{"compound": "bare monoclinic HfO2(001)", "system": "O atom (in HO2; bonded to H and O, and to Hf of the surface; donating an H bond to O) of reacted H2O2 (split into HO2 (on Hf) and H (on O)), coverage 0.95 per nm²", "method": "r2SCAN ΔSCF on r2SCAN+rVV10 geometries", "remark": "its lab check passed, but had no case like this; the surface is metastable, as it has a lower form; other products may be lower", "initial-state part of the O 1s shift (relative to the substrate's own line) [eV]": 2.39}
{"compound": "hydroxylated α-Al2O3(0001), with 15.3 bridging OH per nm²", "system": "surface O atom (bonded to H and 2 Al, and to Fe of the adsorbate; donating 2 H bonds to O; 0.1 Å above the adsorbate-free surface's top heavy atom) beside the adsorbed product of the step Fe(CO)5 → Fe(CO)4* + CO, coverage 0.73 per nm²", "method": "r2SCAN ΔSCF on r2SCAN+rVV10 geometries", "remark": "its lab check passed, but had no case like this; the product may have lower forms", "initial-state part of the O 1s shift (relative to the substrate's own line) [eV]": 1.43}
{"compound": "amorphous ZrO2 on amorphous Al2O3", "system": "O atom (bonded to 4 Zr at 2.11 to 2.36 Å; 2.2 Å from the defect's centre; 5.9 Å into the amorphous ZrO2 from the interface) at an O vacancy (charge +1; spin moment 1 μB; 5.6 Å into the amorphous ZrO2 from the interface) in a stack", "method": "PBEsol ΔSCF on HSE06 geometries", "remark": "atoms' shifts narrowly missed their lab check; one small model of the interface; includes a wider rearrangement of the stack", "initial-state part of the O 1s shift (relative to the same atom without the defect) [eV]": 0.27, "final-state (screening) part of the O 1s shift (relative to the same atom without the defect) [eV]": -0.16}
{"compound": "hydroxylated α-cristobalite SiO2(101) (single silanols, 4.9 OH/nm²)", "system": "O atom (in C10H10O3Sc; bonded to C and O; accepting an H bond from O; one of 2 alike) of the adsorbed product of the step O-Sc(C5H5)2* + O3 → O-Sc(C5H5)(C5H5O3)* (earlier: ScCp3 binds at O-H and loses Cp as CpH), coverage 0.61 per nm²", "method": "r2SCAN ΔSCF on r2SCAN+rVV10 geometries", "remark": "not checked against measurements; the product may have lower forms", "initial-state part of the O 1s shift (relative to O bonded to O in gaseous O3) [eV]": -0.94}